Formula  Symmetry  Case  Theory  Result
phenacite-type germanium nitride  -  (0001) surface plane, 6.1 Å thick layer  PBE0@PBE  theoretical smallest direct gap 3.208 eV
Cd9ZnHg2S12  No. 8  -  PET-OMat-S (machine-learned potential)  transverse speed of sound in a polycrystal 1.894 km/s; elastic Debye temperature 214.6 K